Crystal; Space group; Theory; Remark; Result; expt.
PtMgBa; Pnma, No. 62; DFT-r2SCAN; -; "nearest neighbours (Mg–Pt) 2.71 Å; nearest neighbours (Ba–Pt) 3.30 Å"; -
PtNi3La2As4; P-4m2, No. 115; DFT-r2SCAN; -; states at the Fermi level 0.40 per eV per atom; -
Re3Te4Br; P-1, No. 2; r²SCAN+rVV10; -; "mean Bader charge (Re) 0.37 e; mean Bader charge (Te) -0.15 e; mean Bader charge (Br) -0.53 e"; -
Tm2GeI2; R-3m, No. 166; DFT-HSE06; 4f levels left out; "computed least direct gap 1.05 eV; computed band gap with spin-orbit coupling 0.42 eV; computed least direct gap with spin-orbit coupling 1.03 eV"; -
MgMn4Cr2O12; C2; DFT-HSE06; -; "sizes of the largest moments within atomic spheres (Mn) 2.69 μB; sizes of the largest moments within atomic spheres (Cr) 2.40 μB"; -
Y2ScPt2In3; Amm2; DFT-r2SCAN; -; "absorption of a small sphere in water (400 to 700 nm) 18 μm²/μm³; absorption of a small sphere in water (700 to 1350 nm) 4.5 μm²/μm³"; -
CuNO3; R-3c; DFT-r2SCAN; -; "mean Bader basin volume (Cu) 10.4 Å³; mean Bader basin volume (N) 5.6 Å³; mean Bader basin volume (O) 11.2 Å³"; -
LaBi2O4F; P4/mmm; DFT-r2SCAN; -; "electron density of states mass 0.32 m_e; effective density of conduction states at 300 K 4.5e+18 per cm³; distance to the next conduction band 2.95 eV; hole mass 1.5 m_e; hole density of states mass 4.1 m_e; effective density of valence states at 300 K 2.1e+20 per cm³"; -
LiYbW2O8; P2/c; DFT-r2SCAN; -; "shear modulus 44.5 GPa; Young's modulus 116 GPa; Poisson ratio 0.31; density 7.83 g/cm³; hydrostatic bulk modulus 96.3 GPa; universal anisotropy index 1.1"; density = 7.89 g/cm³ (single crystal, X-ray density)
CrZrO4; P1; r²SCAN+U; -; "bulk over shear modulus 2.55; longitudinal sound speed 7.80 km/s; transverse sound speed 3.96 km/s; mean sound speed 4.44 km/s; Debye temperature 592 K; minimum lattice thermal conductivity 1.8 W/(m K)"; -
PtNiSr2; Amm2, No. 38; DFT-r2SCAN; -; "field gradient Vzz (Ni) 1.17 ×10²¹ V/m²; field gradient's asymmetry (Ni) 0.07; quadrupole coupling size (Ni) 4.59 MHz; highest NQR line (Ni) 2.29 MHz"; -
La5NaS8; I-4, No. 82; r²SCAN shifted to the HSE06 gap; -; "refractive index at 589 nm (across c) 2.73; refractive index at 589 nm (along c) 2.76"; -
Ba2CeCu2Te5; C2/m; r²SCAN+rVV10; -; "mean Bader basin volume (Ba) 28.0 Å³; mean Bader basin volume (Ce) 21.4 Å³; mean Bader basin volume (Cu) 16.2 Å³; mean Bader basin volume (Te) 40.6 Å³"; -
dolomite (calcium magnesium carbonate); -; r²SCAN + SOC; -; r2SCAN gap with the coupling 5.87 eV; -
ScMgRbO3; Cmcm, No. 63; DFT-r2SCAN; -; "mean Bader charge (Rb) 0.79 e; mean Bader charge (Mg) 1.75 e; mean Bader charge (Sc) 2.00 e; mean Bader charge (O) -1.51 e"; -
Cs2NaIrF6; Fm-3m; DFT-r2SCAN; -; energy of formation -2.54 eV per atom; -